Calculated properties

## Li4P2Se6 [C2/m]
r2SCAN+D4 results
volume: 21.3 Å^3/atom

## Ra2PbFeO6 [I4mm]
r2SCAN meta-GGA results
largest site-resolved magnetic moment: 3.02 μ_B
magnetic polarization J: 0.00 T
min(E_non-FM) − EFM: -24 meV per magnetic atom

## SrMn3O4 [Pmn21], transition: Curie
r2SCAN+U fit to orders results
Curie-Weiss temperature from energy mapping: -571 K

## VPb2F6 [Fm-3m]
r2SCAN meta-GGA results
remark: the magnetic order is undecided
largest site-resolved magnetic moment: 1.98 μ_B
magnetic polarization J: 0.00 T
magnitude of the spin polarisation of the Fermi-level density of states: 0.0 %
min(E_non-FM) − EFM: -0.4 meV per magnetic atom

## Sb2TeSe2 [R3m]
r2SCAN+D4 results
net magnetization: 0.00 μ_B/atom

## CoAg4O4 [P42/nmc]
r2SCAN meta-GGA results
ρ: 5.14 g/cm^3
cohesive energy Ec: 3.33 eV/atom
Fermi-level density of states: 0.25 per eV per atom

## ZrSiBr [P4/nmm]
optB86b-vdW results
ΔEf: -0.89 eV/atom

## lithiated spinel VLiO2
r2SCAN meta-GGA results
ρ: 4.29 g/cm^3
energy relative to competing phases: 38 meV/atom
cohesive energy Ec: 5.53 eV/atom
experiment: density = 4.23 g/cm³ (high-pressure form, cubic, single crystal)

## Pd2PtS6 [P-1]
HSE06+D3 results
ΔEf: -0.36 eV/atom

## ThBa2Se6 [I41/amd], ISPIN = 1
r2SCAN+rVV10 results
ΔEf: -1.79 eV/atom

## CaCu5-type lanthanum pentanickel
DFT (PBEsol) results
remark: the magnetic order is undecided
net magnetization: 0.21 μ_B/atom

## AuCs6SbPo [Imm2]
r2SCAN+rVV10 results
net magnetization: 0.00 μ_B/atom

## OsCoS4 [P21/c]
r2SCAN meta-GGA results
calculated E_gap: 0.00 eV

## FeVB [P-62m], ISPIN = 1
DFT (PBE) results
shear modulus: 175 GPa
Young's modulus of elasticity: 435 GPa

## Sc2Ti2O5Se2 [I4/mmm]
HSE06 hybrid DFT results
calculated lowest direct bandgap: 1.29 eV

## CuGaCl4 [P-42c]
r2SCAN+rVV10 results
net magnetization: 0.00 μ_B/atom

## YNiPtSnSi [P4/nmm]
r2SCAN meta-GGA results
ΔEf: -0.86 eV/atom

## Li2BaSrI6 [Amm2]
r2SCAN meta-GGA results
volume: 35.9 Å^3/atom

## Mg2Ba [I41/amd]
DFT (PBE) results
ΔEf: 0.03 eV/atom
experiment: Mg2Ba (MgZn2 type (C14), P63/mmc): formation enthalpy = -6.4 kJ/mol, or -0.022 eV/atom (298 K)

## W2CrO6 [P42/mnm]
r2SCAN+U results
largest site-resolved magnetic moment: 2.55 μ_B
magnetic polarization J: 0.70 T
min(E_non-FM) − EFM: 14.3 meV per magnetic atom

## PtV2 [Cmcm]
DFT (PBE) results
volume: 14.2 Å^3/atom

## WTiBaN4 [I-4]
HSE06 hybrid DFT results
calculated E_gap: 3.01 eV

## ScCoH6 [R-3m]
DFT (PBEsol) results
volume: 6.5 Å^3/atom

## CrAlO3 [R-3]
HSE06 hybrid DFT results
calculated E_gap: 5.34 eV